DFT results

We ran ωB97X-D3(BJ) on the reactant-side complex in the gas-phase protolytic ligand exchange RhF$_6$ + (CH$_3$)$_3$CNH$_2$ → Rh((CH$_3$)$_3$CNH)F$_5$ + HF (spin multiplicity 4) and found that its H-F distance (bond that the reaction forms) is 1.68 Å and its H-F Mayer bond order (bond that the reaction forms) is 0.10.

We ran ωB97X-D3(BJ) on the post-reaction complex of the gas-phase protolysis PtF$_6$ + N$_2$H$_4$ → Pt(NH$_2$NH)F$_5$ + HF (triplet state) and found that its H-F distance (bond that the reaction forms) is 0.95 Å and its H-F Mayer bond order (bond that the reaction forms) is 0.89.

We ran ωB97X-D3(BJ) on the prereaction adduct in the vapor-phase silylation RuF₅ + SiHCl₃ → Ru(SiCl₃)F₄ + HF (quartet) and found that its H-F distance (bond that the reaction forms) is 2.63 Å and its H-F Mayer bond order (bond that the reaction forms) is 0.00.